DFT results

formula, space group, theory, result
Mg3RhAg2, P4/mmm, r2SCAN, Rh 4d PDOS per atom integrated over occupied states 8.9; Rh 4d-band center vs. E_F (occupied states) -1.97 eV; Ag 4d PDOS per atom integrated over occupied states 9.9; Ag 4d-band center vs. E_F (occupied states) -5.33 eV
Eu2VO4(SO4), I-4m2, HSE06, computed minimum direct band gap 0.27 eV
SrMgRu2O8, P-3m1, r2SCAN, pressure coefficient of the band gap dE_g/dP -12.8 meV/GPa; computed band-gap deformation potential dE_g/d ln V 0.80 eV; computed volume deformation potential of the minimum direct band gap 0.92 eV; volume scaling exponent of the magnetic moment 0.07; hydrostatic bulk modulus 62.7 GPa
V2O4F, Cc, r²SCAN+U, V_zz at the F nucleus 9.10 ×10²¹ V/m²; EFG asymmetry (F) 0.41
ZnIn2SnCl6, P1, r²SCAN+rVV10, conduction-band density-of-states effective mass 3.0 m_e; 300 K effective density of conduction-band states N_C 1.3e+20 cm^-3; spacing of the two lowest CBs 0.23 eV; effective hole mass 2.2 m_e; valence-band density-of-states effective mass 4.6 m_e; valence-band effective DOS at 300 K 2.5e+20 cm^-3
In8Ga6Sn, R-3, r2SCAN, density of electronic states at ε_F 0.45 per eV per atom
Y5Rh4Sn, P4/mmm, r2SCAN, total DOS at the Fermi energy calculated with SOC 0.37 per eV per atom
Ba2Mg7, R-3m, r2SCAN, Bader volume averaged over Ba sites 33.5 Å3; Bader volume averaged over Mg sites 30.2 Å3
YBi2PuO8, C2/m, r2SCAN, closest Pu–O contact distance 1.86 Å; closest Bi–O contact distance 2.13 Å; closest Y–O contact distance 2.27 Å
Sc2Pt4GaSn, Amm2, r2SCAN, Sc 3d PDOS at E_F (states/eV/Sc atom) 0.40; Pt 5d PDOS at E_F (states/eV/Pt atom) 0.17; Ga 4s PDOS at E_F (states/eV/Ga atom) 0.038; Ga 4p PDOS at E_F (states/eV/Ga atom) 0.43; Sn 5s PDOS at E_F (states/eV/Sn atom) 0.033; Sn 5p PDOS at E_F (states/eV/Sn atom) 0.28
La2Th2O7, P-4m2, r²SCAN+SOC, VB spin splitting 30 meV; coefficient α of the SOC-induced valence-band spin splitting 0.07 eV Å; spin splitting of the conduction band 0.00 meV
La8Al3Ge9, C2/m, r2SCAN, formation enthalpy -0.79 eV atom⁻¹